First-principles data

KSc5Se8 (No. 12); r2SCAN+rVV10; volume 25.2 Å³ per atom
LuPdSn (No. 189); linear response in r2SCAN; electron-phonon coupling λ 0.38
La3ZrSb5 (No. 193); r2SCAN+rVV10; shear modulus 38 GPa; Young's modulus 95 GPa
Mg2HgTe3 (Cc); HSEsol; calculated least direct gap 2.04 eV; calculated band gap with spin-orbit coupling 1.76 eV; density 5.25 g/cm³; energy above competing phases 10 meV/atom
MnZrO3 (No. 148); r2SCAN+U; shear modulus 56 GPa; Young's modulus 150 GPa
Fe5Sn (No. 164), (11-20) face; r2SCAN+rVV10; surface energy 2.08 J/m²
Sr2Ti6O11N2 (C2/m); r2SCANh; electronic permittivity 5.34; lowest optical vibration at Γ 72 cm⁻¹; highest vibration at Γ, with the longitudinal shift 933 cm⁻¹
LaSeBr (No. 14); HSE06 hybrid DFT; calculated band gap 3.21 eV
La3AlO6 (No. 36); r2SCAN+rVV10, at 0 K, by one route; spontaneous polarisation 26.7 μC/cm²
C54 TiSi2 (Fddd), (001) surface; DFT (PBEsol); surface energy 2.13 J/m²
MgHgCd2Se4 (No. 121); ensemble Monte Carlo (on r2SCAN's valleys corrected by HSE06); mean velocity of electrons over their first 50 nm at 100 kV/cm 3.27 10⁷ cm/s; drift velocity of electrons at 100 kV/cm 0.88 10⁷ cm/s
Hf4CO (No. 14); r2SCAN+rVV10; width of the hyperbolic range of photon energy 0.00 eV; chroma C* 4; lightness L* 71; redness a* 3; yellowness b* 2; least plasma energy over polarisations 2.40 eV
Y6Cu11O24 (No. 2); r2SCAN+U (remark: the magnetic order is undecided); net magnetic moment 0.02 μB per atom
KLiS (No. 194); HSE06 hybrid DFT; calculated band gap 3.84 eV
HgVO3 (No. 2); r2SCAN+rVV10; volume 14.0 Å³ per atom
KNb4O5F (No. 123); r2SCAN meta-GGA; formation energy -2.55 eV per atom
KCuSc2Se4 (No. 63); HSE06 hybrid DFT; calculated band gap 1.50 eV
Ca5GeSi2 (No. 140); r2SCAN meta-GGA; width of the hyperbolic range of photon energy 0.00 eV; chroma C* 7; lightness L* 75.2; redness a* -7; yellowness b* -2; share of sunlight that a flat surface absorbs 57 %
BaTeSe2 (Pm); r2SCAN meta-GGA; volume 32.2 Å³ per atom
Cd3Te2S (No. 156); r2SCAN meta-GGA; lattice thermal conductivity in its best direction at 300 K by the Boltzmann equation in r2SCAN 3.77 W/(m K)
TaBSe (No. 166); r2SCAN+rVV10; bulk modulus 79 GPa
strontium magnesium niobate (No. 164); r2SCAN meta-GGA; volume 12.8 Å³ per atom
Ga2VO4 (No. 91); r2SCAN+U; density 5.79 g/cm³; energy above competing phases 35 meV/atom
Cu2HgSiSeS3 (No. 8); r2SCAN meta-GGA; electron-phonon coupling λ with 0.05 holes per atom in r2SCAN 0.215; logarithmic mean energy of the phonons that couple with 0.05 holes per atom in r2SCAN 13.8 meV; superconducting temperature by anisotropic theory with 0.05 holes per atom in r2SCAN 0.0 K; superconducting temperature with 0.05 holes per atom in r2SCAN 0.0 K
Sn6S5 (C2/m), (13-1) surface; r2SCAN+rVV10 (remark: perhaps lowered by a distortion); surface energy 0.28 J/m²
Mn6Ru2H (I4/mmm); r2SCAN meta-GGA; density 7.77 g/cm³; energy above competing phases 32 meV/atom; cohesive energy 3.91 eV/atom; states at Fermi level 0.41 per eV per atom
Li11Mn13O32 (No. 12); r2SCAN+U; shear modulus 68 GPa; Young's modulus 171 GPa
CaNd3O4Se2Br (Amm2); r2SCAN+rVV10; density 5.75 g/cm³; energy above competing phases 30 meV/atom
Hf4Os5Al (No. 123); r2SCAN meta-GGA; shear modulus 125 GPa; Young's modulus 319 GPa
Hg4CdAs2I4 (P21); r2SCAN+rVV10; volume 34.2 Å³ per atom
Al4GeC4 (P63mc); r2SCAN+rVV10; density 3.65 g/cm³; cohesive energy 5.61 eV/atom
LaSiTe3 (No. 14); Boltzmann equation in the hybrid HSE06; share of the lattice thermal conductivity that is tunnelling between modes at 300 K by the Boltzmann equation in HSE06 16.74 %; ratio of the best direction's lattice thermal conductivity to the worst's at 300 K by the Boltzmann equation in HSE06 1.41; lattice thermal conductivity in its worst direction at 300 K by the Boltzmann equation in HSE06 0.71 W/(m K); mean width of the phonons, as a share of their frequency, at 300 K by the Boltzmann equation in HSE06 1.96 %; mean lattice thermal conductivity in HSE06 at 300 K 0.857 W/(m K)